Computed values

* Ti<sub>2</sub>CN (110) (P4/mmm), d<sub>slab</sub> = 10.6 Å: DFT (LDA) density of states within about 0.2 eV of the Fermi level 0.322 states/eV per atom
* intermetallic PtCuSn<sub>2</sub>, (10-10) film, thickness ~11 Å, Pb replacing the outermost Sn atoms: DFT (LDA) density of states within about 0.2 eV of the Fermi level 0.466 states/eV per atom
* MnP (manganese phosphide) (Pnma), (100)-oriented surface, d<sub>slab</sub> = 5.1 Å: WC density of states within about 0.2 eV of the Fermi level 0.738 states/eV per atom, spin polarisation near the Fermi level -13.58 %, largest spin moment on one atom 2.180 μB
* CoNi2Cu3 (Pmmm), (110) surface, 4.1 Å film: DFT-PBEsol density of states within about 0.2 eV of the Fermi level 0.950 states/eV per atom, spin polarisation near the Fermi level -62.89 %, largest spin moment on one atom 1.844 μB
* intermetallic ScHf<sub>3</sub> (0001) (P6<sub>3</sub>/mmc), d<sub>slab</sub> = 10.1 Å: DFT-PBE density of states within about 0.2 eV of the Fermi level 1.334 states/eV per atom
* delafossite PdCoO<sub>2</sub>: AM05 (remark: doubtful) density of states within about 0.2 eV of the Fermi level 0.167 states/eV per atom
* HfWC (hafnium tungsten carbide) (P3m1), (11-20)-oriented surface, d<sub>slab</sub> = 4.6 Å: DFT-PBEsol density of states within about 0.2 eV of the Fermi level 0.589 states/eV per atom
* Pd<sub>6</sub>Ge<sub>2</sub>Si (10-10) (P-62m), d<sub>slab</sub> = 5.8 Å: DFT (LDA) density of states within about 0.2 eV of the Fermi level 0.369 states/eV per atom
* L10 FeNi (110), d<sub>slab</sub> = 8.7 Å: DFT-PBEsol density of states within about 0.2 eV of the Fermi level 0.868 states/eV per atom, spin polarisation near the Fermi level -56.37 %, largest spin moment on one atom 2.896 μB
* RuO2 (P42/mnm), (100) surface, 4.5 Å film: DFT-PBEsol density of states within about 0.2 eV of the Fermi level 0.931 states/eV per atom
* GeSb<sub>2</sub>Se<sub>4</sub> (11-20) (R-3m), d<sub>slab</sub> = 5.8 Å: vdW-DF-C09 (remark: doubtful) density of states within about 0.2 eV of the Fermi level 0.467 states/eV per atom
* Cu2GaAl2 (P3m1), (11-20) surface, 6.2 Å film: rev-vdW-DF2 (remark: doubtful) density of states within about 0.2 eV of the Fermi level 0.272 states/eV per atom
* MnNiP (manganese nickel phosphide) (Pnma), (010)-oriented surface, d<sub>slab</sub> = 6.9 Å: DFT (LDA) density of states within about 0.2 eV of the Fermi level 0.867 states/eV per atom, spin polarisation near the Fermi level -21.99 %, largest spin moment on one atom 3.014 μB
* hcp Ag: SCC-DFTB (tight binding) density of states within about 0.2 eV of the Fermi level 0.350 states/eV per atom, mean Fermi velocity 11.26 10⁵ m/s
* beta-FeB (Pnma), (001) surface, 6.0 Å film: DFT (LDA) density of states within about 0.2 eV of the Fermi level 0.682 states/eV per atom, spin polarisation near the Fermi level -50.73 %, largest spin moment on one atom 1.869 μB
* Pd2Pt4Ge3 (Amm2): AM05 density of states within about 0.2 eV of the Fermi level 0.205 states/eV per atom